DFT results

| crystal | system | functional | principal ¹³C hyperfine coupling constant of smallest magnitude [MHz] | ¹³C hyperfine tensor eigenvalue with the second-largest absolute value [MHz] | largest-magnitude principal component of the carbon-13 HFC tensor [MHz] | core spin-polarisation contribution to the ¹³C Fermi contact term [MHz] |
|---|---|---|---|---|---|---|
| 4H-silicon carbide | v_Si–C_Si complex, 4H polytype, charge -3, spin 1/2, on the hexagonal site of Si and the quasi-cubic site of Si, about Cs symmetry, nucleus: C with 3 Si at 1.77 to 1.78 Å, 3.42 Å from the atom with the most spin, mean of 2 alike | DFT-HSE06 | 5.70 | 5.87 | 14.6 | -2.94 |